Computed values

According to rev-vdW-DF2//r2SCAN+rVV10, the reaction InMe3 → C3H8In* + H* (by C-H scission, on the surface's metal atoms; InMe3 = trimethylindium) on bare TiN(100) surface (A = 1.16 nm² per cell) (remark: not checked against measurements) has a reaction energy to the adsorbed products, relative to the separated reactants of -0.01 eV.

According to ωB97M(2) with measured sublimation enthalpies, the reaction Ru(tmm)(CO)3(g) + 11 H2O(g) → Ru(s) + 7 CO2(g) + 14 H2(g) (tmm: trimethylenemethane) (remark: the same calculation in ωB97M-V missed its lab check) has a reaction enthalpy at 298 K of 3.36 eV.

At the HSE06 on r2SCAN geometries level, an In atom (bonded to 6 O; 3.28 Å from the defect) at interstitial H (charge -1; as a hydroxyl; nearest metals In at 2.4 Å, Ga at 2.5 Å, In at 2.5 Å, In at 2.7 Å and Ga at 3.0 Å) in amorphous indium gallium oxide with an atomic In:Ga ratio of 1:1 (remark: such values missed their lab check, which had only other elements; a learned potential made the glass; metals trap two of the electrons, and in HSE06 such forms are almost never as stable as charge +1; includes a lasting rearrangement of the glass) shows a ¹¹⁵In quadrupolar coupling constant C_Q of -334 MHz.

At the rev-vdW-DF2 level, SiF3I adsorbed on Si-terminated Mo3Si(110) (remark: this method missed its lab check on binding energies) shows a free energy of adsorption with harmonic vibrational contributions at 200 °C and 10 Pa of 0.73 eV, a free energy of adsorption with harmonic vibrational contributions at 300 °C and 10 Pa of 0.97 eV and a free energy of adsorption with harmonic vibrational contributions at 400 °C and 10 Pa of 1.20 eV.

According to optB88-vdW//r2SCAN+rVV10, the reaction WF6 → WF5* + F* at a full inhibitor layer of acetic acid (bound by AcOH + OH* → C2H3O2* + H2O; 5.4 per nm²) on amorphous Al2O3 with 7.2 OH per 100 Å² of surface (A = 1.11 nm² per cell) (remark: not checked against measurements; from a constrained structure, not a true saddle; one patch of a glass that a learned potential made; the reference layer relaxed to a lower form; the slab has a lower form) has a transition-state energy referenced to the reactants at infinite separation of 1.25 eV, an activation barrier relative to the adsorbed state of 1.70 eV and an increase in TS energy caused by the inhibitor, relative to the uninhibited surface, each at its best site of 2.54 eV.

According to r2SCAN on r2SCAN+rVV10 geometries, the reaction Si-H + HCl → Si-Cl + H2 of one molecule with one Si-H bond in hydrogenated amorphous silicon carbide (a-SiC:H, 42 at.% H, Si40C44H60 cell) (at one typical bond of length 1.48 Å, where the Si under attack is bound to H at 1.48 Å and three C at 1.92, 1.93 and 2.03 Å, and the departing H to 1 Si) (remark: barely checked against measurements; the glass is a bond-switching model; probably about 0.2 eV too low, to judge by coupled cluster on molecules) has a transition-state energy relative to the gas-phase molecule and pristine glass of 2.07 eV and an activation energy relative to the molecule's lowest-energy state next to the bond of 1.52 eV.

According to DFT (r2SCAN), an In atom (bonded to 5 O; 3.98 Å from the defect) (the higher in coupling of 2 such) at an O vacancy holding two H (charge 0; as two H on metals; the missing O was bonded to 3 In; nearest metals In at 2.0 Å, In at 2.4 Å, In at 2.5 Å, In at 2.6 Å and In at 3.1 Å) in amorphous In-Ga-Zn-O (In:Ga:Zn = 5:1:6) (remark: such values missed their lab check, which had only other elements; a learned potential made the glass; includes a lasting rearrangement of the glass) has a ¹¹⁵In quadrupolar coupling constant C_Q of 130 MHz and an EFG asymmetry parameter η of 0.28.

According to optB88-vdW//r2SCAN+rVV10, trimethoxy(propyl)silane adsorbed on clean Cu(111) surface (A = 1.48 nm² per cell) (remark: not checked against measurements) has an adsorption energy of the intact molecule, negative when bound of -1.09 eV.